First-principles data

DFT-r2SCAN gives Sn2PbSi5 [Cmm2] (biaxially strained by -1% in the (001) plane) a volume of 25 Å³ per atom. GLLB-SC gives ordered MgS0.5Se0.5 [P-4m2] a theoretical smallest direct gap of 5.395 eV. DFT-PBE predicts that PbCO4 [P4/nbm] has a theoretical band gap of 0.0 eV. DFT-PBE predicts that SnSi5C6 [Cm] (-1.2% biaxial strain in the (001) plane) has a mean electron mass of 0.29 electron masses.